HSEsol run on orthorhombic AuNCO (space group No. 63) finished: calculated band gap = 2.08 eV
HSE run on C16 Zr2Ni (space group No. 140) finished: calculated band gap = 0.00 eV [lab value: band gap 0 eV (a metal, no gap)]